DFT results

[PBEsol] wurtzite aluminium arsenide [P63mc, #186], -3.6% uniaxial strain along [11-20]: static dielectric constant κ = 11.5; vs experiment: unstrained AlAs (zincblende, F-43m): static permittivity = 10.1 (300 K)